Computed values

compound & symmetry & case & method & ε$_{∞}$ used in AMSET \\
\hline
ordered HgW$_{1.5}$Mo$_{0.5}$Se$_{4}$ & P$\bar{3}$m1, #164 & temperature: 600, bands: hse06, carriers: electrons, doping: 19 & perturbation theory (r2SCAN) & 13.6 \\
HgMgBaSb$_{2}$ & Pnma, #62 & temperature: 600, bands: hse06, carriers: holes, doping: 19 & perturbation theory (r2SCAN) & 14.4 \\
Sc$_{2}$CaSe$_{4}$ & P2/m, #10 & - & perturbation theory (r2SCAN) & 6.9 \\
RhIrS3 & R-3 & temperature: 600, bands: hse06, carriers: electrons, doping: 19 & perturbation theory (r2SCAN) & 18.4 \\
BiPbTe$_{4}$ & P$\bar{3}$m1, #164 & temperature: 600, bands: hse06, carriers: holes, doping: 19 & perturbation theory (r2SCAN) & 25.8 \\
ScBiGe$_{2}$Te$_{6}$ & R3, #146 & temperature: 600, bands: hse06, carriers: electrons, doping: 19 & perturbation theory (r2SCAN) & 11.9 \\
rhombohedral GeTe & - & temperature: 300, bands: hse06, carriers: electrons, doping: 19 & perturbation theory (r2SCAN) & 36.9 \\
CdSb$_{2}$ & I4$_{1}$22, #98 & temperature: 600, bands: hse06, carriers: holes, doping: 19 & perturbation theory (r2SCAN) & 18.4 \\